RPA@r²SCAN gives TaV5Ni2 (#115) a ΔH_mix relative to Ta3Ni (Pm-3n) and V3Ni (Pm-3n) of -1.814 meV per atom.